{"formula": "wurtzite BeO", "sg": "P63mc", "case": "interstitial W", "xc": "DD-RSH-CAM", "remark": "this charge state isn't settled", "nearest-neighbour distance dNN of W (neighbour: O), charge +6 [Å]": 1.81, "nearest-neighbour distance dNN of W (neighbour: O), charge +5 [Å]": 1.79, "nearest-neighbour distance dNN of W (neighbour: O), charge +4 [Å]": 1.91, "nearest-neighbour distance dNN of W (neighbour: O), charge +3 [Å]": 1.98, "nearest-neighbour distance dNN of W (neighbour: O), charge +2 [Å]": 2.03, "nearest-neighbour distance dNN of W (neighbour: O), charge +1 [Å]": 2.07}
{"formula": "ferroelectric LiNbO3", "sg": "R3c, #161", "case": "W_Li center", "xc": "HSE06", "nearest-neighbour distance dNN of W (neighbour: O), charge -1 [Å]": 2.10, "displacement of W from the lattice site in charge state -1 [Å]": 0.41}
{"formula": "cuprite Cu2O", "case": "W_i center", "xc": "r2SCAN", "remark": "the guest may have taken a host atom's site; this charge state isn't settled", "nearest-neighbour distance dNN of W (neighbour: O), charge +3 [Å]": 1.86}
{"formula": "α-Al2O3", "sg": "R-3c, #167", "case": "W_Al center", "xc": "HSE06", "remark": "this charge state isn't settled", "nearest-neighbour distance dNN of W (neighbour: O), charge +3 [Å]": 1.83, "displacement of W from the lattice site in charge state +3 [Å]": 0.02, "nearest-neighbour distance dNN of W (neighbour: O), charge +2 [Å]": 1.84, "displacement of W from the lattice site in charge state +2 [Å]": 0.04, "nearest-neighbour distance dNN of W (neighbour: O), charge +1 [Å]": 1.96, "displacement of W from the lattice site in charge state +1 [Å]": 0.01}
{"formula": "alpha-quartz GeO2", "case": "W_Ge center", "xc": "DD-RSH-CAM", "nearest-neighbour distance dNN of W (neighbour: O), charge +2 [Å]": 1.75, "displacement of W from the lattice site in charge state +2 [Å]": 0.02, "nearest-neighbour distance dNN of W (neighbour: O), charge +1 [Å]": 1.81, "displacement of W from the lattice site in charge state +1 [Å]": 0.01, "nearest-neighbour distance dNN of W (neighbour: O), charge 0 [Å]": 1.89, "displacement of W from the lattice site in charge state 0 [Å]": 0.05}
{"formula": "monoclinic ZrO2", "case": "W_i center", "xc": "DD-RSH-CAM", "nearest-neighbour distance dNN of W (neighbour: O), charge +6 [Å]": 1.85, "nearest-neighbour distance dNN of W (neighbour: O), charge +5 [Å]": 1.89, "nearest-neighbour distance dNN of W (neighbour: O), charge +3 [Å]": 2.04, "nearest-neighbour distance dNN of W (neighbour: O), charge +2 [Å]": 2.06, "nearest-neighbour distance dNN of W (neighbour: O), charge +1 [Å]": 2.10, "nearest-neighbour distance dNN of W (neighbour: O), charge 0 [Å]": 2.10}
{"formula": "tetragonal BaTiO3", "case": "W_Ba center", "xc": "HSE06", "remark": "the perfect host is probably unstable at 0 K; this charge state isn't settled", "nearest-neighbour distance dNN of W (neighbour: O), charge +4 [Å]": 1.82, "displacement of W from the lattice site in charge state +4 [Å]": 1.03, "nearest-neighbour distance dNN of W (neighbour: O), charge +3 [Å]": 1.79, "displacement of W from the lattice site in charge state +3 [Å]": 1.06, "nearest-neighbour distance dNN of W (neighbour: O), charge +2 [Å]": 1.97, "displacement of W from the lattice site in charge state +2 [Å]": 1.01}
{"formula": "corundum-type Ga2O3", "case": "W_Ga center", "xc": "HSE06", "nearest-neighbour distance dNN of W (neighbour: O), charge 0 [Å]": 2.07, "displacement of W from the lattice site in charge state 0 [Å]": 0.06}